With r2SCAN+rVV10//rev-vdW-DF2, we obtain for the reaction Ru(hfac)2(CO)2* → Ru(hfac)2(CO)* + CO* on Ru(0001) precovered with 3.8 CO per nm² (1.59 nm² cell, hfac: hexafluoroacetylacetonate) (remark: the same calculation in rev-vdW-DF2 missed its lab check on clean surfaces' barriers) an activation energy from the adsorbed reactant of 0.14 eV and a ΔΔE_TS (covered − clean, each vs. gas phase) of 0.26 eV. Calculations on the gas-phase dissociative ionization e⁻ + HfCl3(NMe2) → HfCl3 + NMe2⁺ (rearranged) + 2 e⁻ with PBE0-D3(BJ)//ωB97X-D3(BJ) (remark: not checked against measurements) yield a thermodynamic energy threshold E_thr at 0 K of 9.99 eV.